First-principles data

Formula	System	Functional	Remark	Result
amorphous InGaZnO4 with 6.9 OH per nm²	surface O atom (bonded to Ga, and to Hf of the adsorbate; 0.3 Å below the adsorbate-free surface's top heavy atom) beside the adsorbed product of the step O-H* + Hf(NMe2)4 → O-Hf(NMe2)3* + HNMe2, coverage 0.86 per nm²	PBEsol ΔSCF on r2SCAN+rVV10 geometries	its lab check passed, but had no case like this; one small patch, and a learned potential made the glass; the surface is metastable, as it has a lower form; the product may have lower forms	core-level O 1s binding energy (from the vacuum level of the adsorbate-free surface, calibrated to one measured line) 534.94 eV; core-level O 1s binding-energy shift (relative to the substrate's own line) 0.30 eV
Langmuir–Hinshelwood step BH₃* + Br* → BH₂* + HBr* on the (110) surface of Mo precovered with 6.2 Br per nm²	1.12 nm² of surface per periodic cell	rev-vdW-DF2	the barrier may be too high, as the path starts above the reactants' lowest state	B-H distance in the transition state (breaking bond) 1.52 Å; H-Br distance in the transition state (forming bond) 1.76 Å; magnitude of the transition state's imaginary frequency (rigid slab) 620 cm-1; net Bader charge on the adsorbate in the transition state -0.95 e; zero-point correction to the forward barrier -0.16 eV
isolated slab with 8 metal-atom layers built from bulk ferroelectric Pca21 HfO₂ in the (101) orientation	polarization axis c, +3% applied biaxial strain, 1 OH⁻ bound to the positively poled surface and as many H⁺ to the negatively poled one per 39 Å² cell	one-shot HSE06 on r2SCAN+rVV10 orbitals and geometries	not checked against measurements; sensitive to the arrangement of H	change in ionisation energy from the bare film (from the bulk band edge, mean of both faces) 0.17 eV
gas-phase negative ion formation via e⁻ + HfOCl → HfCl⁻ + O	-	ωB97M-V//ωB97X-D3(BJ)	not checked against measurements	thermochemical threshold energy at 0 K 6.97 eV